With DFT (r2SCAN), we obtain for Pt2PdGe (Fmmm) an ε_2^inter(3 eV) of 18 and an ε_2^inter(5 eV) of 7.9.